formula	space group	system	theory	remark	result
In3Al3SeSTe4	Cm	-	r2SCAN	doubtful: it includes the strain energy of another functional's geometry	energy of mixing ΔE_mix (reference states: In3Al3S2Te4 and In3Al3Se2Te4, both in space group Cm) 0.015 meV atom⁻¹
TiAl7	C2/m	niobium substitutional on titanium, on 1 of 9 sublattice sites	PBEsol	doubtful	DOS near E_F (about ±0.4 eV) 0.499 states/eV per atom
MgCd4Se2Te3	Cm	neutral cadmium vacancy (next to 3 Se and 1 Te), supercell size: 30 atoms, reference: pure elements	AM05	doubtful: it includes the strain energy of another functional's geometry	formation energy E_f 3.22 eV
ordered Cs0.25Rb0.75Au	R-3m	(11-20) face, d_slab = 11.5 Å	r2SCAN	-	electron affinity (EA) 2.24 eV
VFe2SnPb2	Amm2	-	GAM	-	net spin moment 1.00 μB/atom
Cs2Zn3S4	Ibam	aluminum substitutional on zinc (site 2 of 2), on 1 of 12 sublattice sites	r2SCAN	-	a-axis length 5.842 Å; cell length b 11.38 Å; lattice parameter c 13.97 Å; mean distance between the dopant and its 4 nearest neighbours 2.278 Å; volumetric strain based on volume per atom 0.283 %
Ta3VPt8Ni4	I222	-	N12	-	net spin moment 0.02 μB/atom
Ti5Ga2C3	R-3m	silicon substitutional on gallium, on 1 of 8 sublattice sites	vdW-DF2	-	DOS near E_F (about ±0.4 eV) 0.348 states/eV per atom
Na2LaSbTeS3	Pm	-	r2SCAN+D3(BJ)-ATM	doubtful	hole conductivity effective mass (directional harmonic mean) 0.678 m₀
Ti4CuAl3	R3m	-	optB88-vdW	doubtful: it includes the strain energy of another functional's geometry	formation energy per atom -0.12 eV atom⁻¹
RbGdTe4	P4/nbm	(100) face, d_slab = 6.8 Å	r2SCAN	-	ionisation energy 5.00 eV
BaV2O6 (barium metavanadate)	C2/m	nitrogen substitutional on oxygen (site 2 of 3), on 1 of 36 sublattice sites	HSE06	-	computed energy of the lowest unoccupied state relative to the highest occupied state 2.655 eV; total spin moment m_s of the cell 1 μB; maximum atom-resolved spin moment 0.691 μB